Relaxed structures from a DFT study of interstitial Li at the P core of the 90° Shockley partial in InP (F-43m)

They can include metastable forms and reference structures, such as a clean host or a free molecule. Learned potentials proposed many of the starting structures, and made any amorphous part.

The defect in the dipole's cell (In288LiP288, charge -3), relaxed in r2SCAN:
577
Lattice="20.4103 -20.5032 0.021 22.9027 20.5032 -0.0398 0 0 16.707" pbc="T T T"
In 23.628 -16.667 0.042
P 16.275 -14.112 0.045
P 23.516 -14.109 0.019
In 18.693 -13.258 0.035
P 11.422 -10.652 0.039
P 18.663 -10.692 0.018
In 13.846 -9.796 0.016
In 21.076 -9.839 0.004
In 8.943 -6.378 0.03
P 37.654 -3.858 0.041
P 8.847 -3.822 0.033
In 3.972 -2.997 0.042
P 39.798 -0.447 0.041
In 8.197 0.398 0.049
In 31.973 3.808 0.022
In 39.276 3.818 0.044
P 31.931 6.381 0.007
In 34.34 7.271 0.007
P 19.833 9.847 -0.016
P 27.057 9.794 -0.013
In 15.031 10.679 -0.01
In 22.236 10.686 -0.016
In 29.472 10.663 0.001
P 14.981 13.226 0.024
P 22.181 13.239 0
P 29.435 13.229 -0.004
In 17.364 14.099 -0.001
In 24.586 14.086 -0.004
P 24.468 16.641 0.008
In 19.626 17.498 0.015
P 21.239 -17.53 0.06
In 32.963 -2.966 0.051
P 3.604 -0.453 0.119
P 32.736 -0.41 0.13
In 37.368 0.324 0.131
In 1.197 0.424 0.094
P 36.842 2.914 0.07
In 14.541 0.6 0.188
Li 34.536 1.044 1.07
In 12.06 0.596 1.465
P 12.741 -3.726 1.937
P 29.733 -0.497 1.943
In 25.384 0.362 1.863
P 31.839 -7.343 2.034
In 12.66 -6.304 2.042
P 27.127 -3.9 2.015
In 22.486 -2.973 2.042
In 29.51 -3.044 2.008
P 22.906 -0.44 2.035
P 25.745 2.932 2.013
P 11.435 3.04 2.013
In 28.231 3.708 1.982
In 6.769 3.892 2.046
In 13.796 3.948 2.034
P 28.268 6.31 2.034
In 9.076 7.285 2.02
In 20.037 -16.663 2.143
P 19.915 -14.105 2.121
P 27.094 -14.065 2.068
In 15.051 -13.263 2.138
In 22.318 -13.255 2.105
P 15.034 -10.683 2.114
P 22.272 -10.699 2.091
P 29.453 -10.679 2.053
In 31.865 -9.876 2.052
In 10.209 -9.773 2.132
In 17.459 -9.827 2.107
In 24.671 -9.839 2.08
P 17.499 -7.26 2.102
P 24.683 -7.291 2.067
P 10.222 -7.185 2.118
In 19.923 -6.409 2.083
In 27.082 -6.439 2.052
In 34.187 -6.386 2.117
P 20.061 -3.85 2.081
P 5.229 -3.834 2.14
In 15.264 -2.929 2.056
In 36.493 -2.941 2.136
P 15.897 -0.444 2.106
In 18.266 0.432 2.086
P 4.409 2.968 2.104
P 18.514 2.99 2.06
In 20.914 3.855 2.053
P 21.005 6.416 2.062
P 35.521 6.356 2.109
P 13.847 6.481 2.057
In 30.684 7.212 2.096
In 16.247 7.289 2.062
In 23.415 7.266 2.059
P 16.237 9.833 2.068
P 23.436 9.826 2.075
P 30.704 9.8 2.089
In 18.627 10.695 2.072
In 25.85 10.675 2.074
P 18.565 13.244 2.087
P 25.811 13.238 2.088
In 20.959 14.09 2.087
In 28.225 14.108 2.092
P 20.831 16.64 2.105
In 23.22 17.498 2.092
P 22.898 20.049 2.107
P 17.632 -17.52 2.161
P 34.109 -3.828 2.16
In 7.647 -2.928 2.164
P 36.079 -0.452 2.173
In 4.825 0.424 2.184
In 40.899 0.429 2.15
P 33.078 2.837 2.181
In 35.628 3.778 2.192
P 7.273 -0.385 2.277
In 32.106 0.324 2.546
P 12.321 -0.425 3.854
In 28.683 0.418 4.029
In 28.245 -9.884 4.146
P 28.223 -7.35 4.136
In 30.635 -6.597 4.127
P 30.596 -4.085 4.054
P 23.629 -3.86 4.137
In 26.037 -3.005 4.11
In 11.636 -2.888 4.097
P 26.315 -0.454 4.104
In 21.763 0.434 4.14
P 29.372 2.913 4.145
P 14.932 2.976 4.106
P 22.1 2.984 4.133
In 17.32 3.845 4.139
In 24.539 3.823 4.095
In 10.278 3.936 4.115
P 17.409 6.405 4.149
P 24.626 6.394 4.133
P 10.267 6.476 4.108
In 27.055 7.232 4.115
In 12.662 7.297 4.144
In 19.805 7.268 4.148
P 12.642 9.832 4.134
P 27.085 9.812 4.149
In 15.036 10.676 4.147
P 21.236 -17.531 4.232
In 23.632 -16.674 4.214
P 16.296 -14.093 4.223
P 23.51 -14.119 4.194
In 25.903 -13.264 4.174
In 18.709 -13.247 4.209
P 11.413 -10.681 4.215
P 18.672 -10.687 4.192
P 25.847 -10.715 4.164
In 13.827 -9.776 4.194
In 21.083 -9.836 4.179
P 21.113 -7.28 4.168
P 13.847 -7.19 4.164
In 16.295 -6.369 4.187
In 23.517 -6.411 4.151
In 9.023 -6.251 4.211
P 37.658 -3.855 4.219
P 16.407 -3.805 4.188
P 9.064 -3.645 4.22
In 3.935 -3.003 4.216
In 18.873 -2.964 4.163
P 3.561 -0.458 4.213
P 19.33 -0.432 4.218
P 39.755 -0.435 4.234
In 1.15 0.419 4.226
In 14.716 0.402 4.184
In 37.317 0.406 4.181
P 36.915 2.972 4.245
P 7.889 3.097 4.155
In 39.32 3.847 4.212
P 31.883 6.328 4.203
In 34.309 7.233 4.204
P 19.815 9.826 4.161
In 22.218 10.677 4.161
In 29.501 10.709 4.17
P 14.989 13.216 4.152
P 22.163 13.232 4.177
P 29.506 13.293 4.172
In 17.365 14.106 4.176
In 24.567 14.081 4.173
P 24.437 16.635 4.185
In 19.621 17.517 4.194
In 32.9 -3.135 4.304
In 31.882 3.739 4.27
In 8.383 0.582 4.404
P 32.186 -0.664 4.938
In 10.863 0.588 5.663
P 30.133 -0.689 5.832
In 29.54 -3.181 6.141
P 29.445 -10.696 6.237
In 31.85 -9.878 6.248
In 24.667 -9.84 6.249
P 31.829 -7.35 6.235
P 24.679 -7.291 6.24
In 27.085 -6.468 6.227
P 20.068 -3.853 6.243
P 27.136 -3.92 6.201
In 22.491 -2.984 6.232
P 22.882 -0.443 6.242
In 25.281 0.448 6.223
P 11.448 3.037 6.178
P 18.489 2.987 6.233
P 25.691 2.99 6.218
In 20.903 3.843 6.217
In 28.142 3.84 6.198
In 13.837 3.867 6.211
P 13.844 6.421 6.215
P 21.001 6.407 6.232
P 28.237 6.402 6.233
In 9.072 7.267 6.209
In 16.232 7.281 6.234
In 23.415 7.252 6.221
P 16.227 9.83 6.239
P 23.431 9.814 6.243
In 18.619 10.693 6.248
In 25.846 10.657 6.238
P 17.629 -17.518 6.346
In 20.033 -16.668 6.324
P 19.911 -14.107 6.301
P 27.088 -14.079 6.275
In 22.315 -13.259 6.284
In 15.072 -13.233 6.309
P 15.046 -10.661 6.279
P 22.269 -10.701 6.27
In 10.213 -9.781 6.303
In 17.47 -9.821 6.279
P 17.51 -7.261 6.261
P 10.223 -7.191 6.297
In 34.219 -6.504 6.281
In 19.932 -6.408 6.256
In 12.66 -6.307 6.277
P 34.149 -3.983 6.319
P 5.203 -3.862 6.29
P 12.73 -3.722 6.278
In 36.455 -2.958 6.301
In 7.61 -2.935 6.284
In 15.232 -2.911 6.299
P 7.01 -0.444 6.33
P 36.159 -0.413 6.273
In 4.644 0.412 6.331
In 18.105 0.441 6.293
In 40.886 0.428 6.333
P 4.392 2.97 6.287
P 33.232 2.962 6.339
In 35.67 3.828 6.333
In 6.764 3.876 6.27
P 35.561 6.4 6.288
In 30.675 7.238 6.279
P 30.7 9.819 6.264
P 18.557 13.243 6.266
P 25.8 13.219 6.253
In 20.951 14.098 6.266
In 28.211 14.088 6.252
P 20.825 16.649 6.285
In 23.215 17.508 6.278
P 22.913 20.063 6.293
P 15.646 -0.374 6.411
In 33.719 0.451 6.625
P 10.585 -0.442 8.035
In 29.102 0.399 8.062
P 26.59 -0.443 8.204
P 29.404 2.948 8.246
In 25.894 -13.221 8.349
P 25.853 -10.679 8.34
In 28.257 -9.856 8.324
P 21.116 -7.27 8.348
P 28.251 -7.318 8.318
P 13.88 -7.238 8.341
In 30.653 -6.508 8.32
In 23.527 -6.406 8.333
P 30.65 -3.98 8.268
P 16.462 -3.845 8.344
P 23.661 -3.847 8.318
In 18.904 -2.984 8.34
In 26.074 -2.971 8.291
In 11.263 -2.912 8.271
P 19.333 -0.449 8.333
In 21.735 0.444 8.317
P 7.944 2.972 8.335
P 22.07 2.992 8.318
P 15.014 3.112 8.324
In 10.302 3.891 8.276
In 17.387 3.921 8.327
In 24.498 3.853 8.307
P 10.262 6.435 8.291
P 24.601 6.411 8.325
P 17.44 6.466 8.326
In 27.026 7.25 8.328
In 12.662 7.254 8.303
In 19.836 7.298 8.324
P 12.648 9.791 8.301
P 19.83 9.849 8.335
P 27.051 9.813 8.34
In 15.037 10.657 8.338
In 22.235 10.686 8.335
P 22.175 13.24 8.349
P 29.435 13.232 8.349
In 24.581 14.084 8.347
P 21.238 -17.534 8.411
In 23.626 -16.671 8.394
P 16.281 -14.108 8.401
P 23.514 -14.113 8.372
In 18.694 -13.252 8.39
P 11.413 -10.685 8.397
P 18.667 -10.686 8.372
In 13.834 -9.811 8.374
In 21.08 -9.831 8.359
In 8.943 -6.377 8.386
In 16.318 -6.4 8.355
P 8.848 -3.821 8.387
P 37.627 -3.846 8.399
In 32.999 -3.068 8.397
In 3.965 -2.998 8.392
P 39.689 -0.437 8.398
In 1.172 0.416 8.429
In 8.199 0.397 8.402
P 36.88 2.921 8.409
In 31.895 3.757 8.394
In 39.281 3.822 8.395
P 31.888 6.346 8.365
In 34.318 7.224 8.385
In 29.472 10.667 8.355
P 14.986 13.194 8.366
In 17.351 14.115 8.352
P 24.461 16.639 8.356
In 19.593 17.52 8.368
P 3.586 -0.456 8.464
In 37.194 0.326 8.505
In 14.541 0.603 8.544
P 33.682 -0.723 8.794
In 12.06 0.597 9.82
P 29.922 -0.516 10.238
P 12.741 -3.726 10.29
In 25.378 0.424 10.316
P 27.09 -14.071 10.422
P 22.276 -10.695 10.444
P 29.45 -10.69 10.409
In 31.863 -9.897 10.406
In 24.675 -9.832 10.433
P 31.848 -7.371 10.39
P 24.693 -7.28 10.421
In 19.926 -6.407 10.438
In 27.096 -6.437 10.403
In 12.661 -6.305 10.396
P 27.175 -3.886 10.382
P 20.073 -3.846 10.435
In 29.574 -3.054 10.352
In 22.501 -2.972 10.406
In 15.263 -2.928 10.41
P 22.923 -0.432 10.385
In 18.264 0.437 10.449
P 11.435 3.04 10.368
P 18.512 2.995 10.417
P 25.713 2.976 10.38
In 28.176 3.797 10.361
In 6.765 3.888 10.399
In 13.797 3.948 10.389
In 20.911 3.862 10.419
P 21.004 6.421 10.418
P 28.248 6.372 10.404
P 13.847 6.481 10.413
In 9.073 7.276 10.374
In 16.247 7.289 10.419
In 23.415 7.266 10.424
P 16.234 9.833 10.43
P 23.434 9.826 10.43
P 30.703 9.809 10.443
In 18.624 10.697 10.425
In 25.848 10.675 10.436
P 18.559 13.245 10.435
P 25.808 13.238 10.441
In 20.953 14.093 10.436
In 28.222 14.108 10.445
P 20.823 16.64 10.444
In 23.212 17.497 10.439
P 22.885 20.047 10.449
P 17.637 -17.525 10.509
In 20.035 -16.666 10.495
P 19.918 -14.106 10.472
In 15.023 -13.289 10.487
In 22.319 -13.253 10.458
P 15.03 -10.7 10.467
In 10.211 -9.776 10.484
In 17.453 -9.833 10.461
P 17.5 -7.263 10.456
P 10.223 -7.187 10.471
In 34.217 -6.465 10.49
P 34.157 -3.946 10.513
P 5.226 -3.834 10.49
In 7.644 -2.927 10.516
In 36.479 -2.881 10.501
P 15.896 -0.442 10.463
In 4.817 0.421 10.527
In 40.876 0.418 10.47
P 33.049 2.831 10.502
P 4.405 2.965 10.457
In 35.577 3.641 10.502
P 35.514 6.276 10.46
In 30.683 7.223 10.455
P 7.267 -0.385 10.627
P 36.028 -0.403 10.623
In 32.336 0.314 10.593
P 12.319 -0.425 12.208
In 28.774 0.428 12.272
P 30.628 -4.093 12.411
In 11.635 -2.888 12.449
P 23.51 -14.118 12.547
In 25.904 -13.262 12.527
P 18.676 -10.685 12.543
P 25.848 -10.712 12.517
In 28.245 -9.879 12.499
In 13.828 -9.779 12.543
In 21.086 -9.832 12.532
P 21.121 -7.275 12.521
P 28.227 -7.344 12.492
P 13.848 -7.191 12.516
In 30.642 -6.603 12.471
In 16.296 -6.369 12.539
In 23.525 -6.403 12.506
P 23.65 -3.851 12.494
P 16.411 -3.804 12.539
In 18.877 -2.962 12.516
In 26.063 -2.992 12.471
P 26.396 -0.444 12.474
In 14.713 0.404 12.539
In 21.784 0.433 12.51
In 37.416 0.381 12.53
P 29.37 2.929 12.463
P 14.931 2.977 12.462
P 22.101 2.985 12.497
P 7.887 3.096 12.508
In 17.319 3.847 12.498
In 24.54 3.82 12.5
In 10.277 3.936 12.469
P 17.407 6.407 12.508
P 24.626 6.392 12.501
P 10.266 6.476 12.464
In 27.054 7.235 12.51
In 34.318 7.218 12.531
In 12.662 7.296 12.502
In 19.804 7.269 12.507
P 12.643 9.83 12.495
P 19.813 9.827 12.514
P 27.083 9.814 12.516
In 15.04 10.666 12.523
In 22.217 10.676 12.517
In 29.5 10.711 12.527
P 22.162 13.231 12.526
P 29.504 13.296 12.525
In 17.371 14.103 12.532
In 24.566 14.08 12.527
P 24.437 16.635 12.532
P 21.233 -17.531 12.586
In 23.63 -16.674 12.567
P 16.299 -14.095 12.568
In 18.709 -13.246 12.557
P 11.417 -10.69 12.563
In 9.022 -6.25 12.562
P 37.673 -3.86 12.558
P 9.062 -3.644 12.571
In 32.955 -3.166 12.599
In 3.934 -3.004 12.567
P 3.564 -0.458 12.561
P 19.345 -0.431 12.57
P 39.843 -0.445 12.615
In 1.154 0.419 12.561
P 36.922 2.948 12.587
In 31.879 3.739 12.569
In 39.312 3.843 12.551
P 31.886 6.333 12.554
P 14.999 13.201 12.552
In 19.638 17.508 12.55
In 8.378 0.581 12.755
P 32.292 -0.677 13.046
P 30.274 -0.701 13.997
In 10.86 0.587 14.016
In 29.556 -3.159 14.481
P 11.446 3.037 14.532
P 27.09 -14.075 14.628
In 22.318 -13.256 14.637
P 15.052 -10.657 14.629
P 22.273 -10.698 14.623
P 29.449 -10.685 14.59
In 31.853 -9.861 14.603
In 10.213 -9.779 14.645
In 17.474 -9.819 14.63
In 24.672 -9.834 14.601
P 17.513 -7.259 14.613
P 24.687 -7.284 14.593
P 31.829 -7.328 14.596
P 10.223 -7.189 14.646
In 19.934 -6.407 14.608
In 27.088 -6.438 14.578
In 12.66 -6.306 14.626
P 5.202 -3.861 14.643
P 20.07 -3.854 14.591
P 27.144 -3.893 14.572
P 12.73 -3.721 14.629
In 22.493 -2.979 14.588
In 36.486 -2.99 14.643
In 7.609 -2.934 14.637
In 15.233 -2.911 14.65
P 22.927 -0.449 14.587
In 18.11 0.438 14.643
P 25.725 2.948 14.588
P 4.392 2.972 14.641
P 18.491 2.984 14.588
P 33.268 2.965 14.642
In 20.905 3.84 14.582
In 28.187 3.766 14.571
In 35.695 3.847 14.647
In 6.764 3.879 14.623
In 13.834 3.867 14.566
P 13.843 6.422 14.573
P 21.001 6.405 14.589
P 28.255 6.351 14.601
P 35.573 6.415 14.633
In 30.679 7.232 14.627
In 9.073 7.276 14.562
In 16.231 7.278 14.596
In 23.414 7.252 14.585
P 16.229 9.827 14.611
P 23.431 9.814 14.599
P 30.701 9.816 14.618
In 18.621 10.688 14.605
In 25.846 10.658 14.602
P 18.567 13.238 14.62
P 25.8 13.22 14.609
In 20.962 14.088 14.622
In 28.211 14.088 14.607
P 20.845 16.638 14.638
In 23.231 17.506 14.632
P 17.623 -17.514 14.699
In 20.031 -16.662 14.679
P 19.913 -14.103 14.652
In 15.083 -13.227 14.651
In 34.212 -6.457 14.655
P 34.141 -3.917 14.706
P 7.009 -0.444 14.683
P 36.258 -0.432 14.667
In 4.643 0.413 14.682
In 25.376 0.378 14.674
In 33.863 0.442 14.71
In 40.97 0.448 14.679
P 22.972 20.063 14.656
P 15.649 -0.374 14.763
In 30.225 0.402 16.324
P 10.583 -0.442 16.388
P 30.637 -3.94 16.636
In 11.263 -2.912 16.623
In 26.019 -2.905 16.645
P 26.732 -0.485 16.602
P 29.561 2.9 16.585
In 10.302 3.895 16.629
P 10.263 6.441 16.644
In 25.897 -13.216 16.702
P 25.857 -10.673 16.693
In 28.26 -9.842 16.675
P 21.108 -7.28 16.701
P 28.247 -7.303 16.67
P 13.884 -7.227 16.693
In 30.642 -6.477 16.673
In 16.322 -6.395 16.706
In 23.518 -6.417 16.685
P 23.641 -3.869 16.67
P 16.462 -3.842 16.695
In 18.906 -2.984 16.688
P 19.341 -0.451 16.679
In 21.753 0.43 16.655
P 7.944 2.975 16.689
P 22.088 2.983 16.67
P 15.012 3.109 16.677
In 24.527 3.836 16.661
In 17.386 3.915 16.68
P 24.609 6.399 16.678
P 17.442 6.459 16.681
In 27.039 7.224 16.682
In 12.662 7.264 16.657
In 19.835 7.297 16.679
P 12.647 9.803 16.656
